{"formula": "breakdown of Ru(CH2CHCH2)(CH2CCH2) already adsorbed on ruthenium (0001) into Ru(CH2CHCH2)* and CH2CCH2*", "xc": "r²SCAN+rVV10//rev-vdW-DF2", "remark": "the same calculation in rev-vdW-DF2 missed its lab check", "energy barrier for the surface reaction from the adsorbed initial state [eV]": 0.57}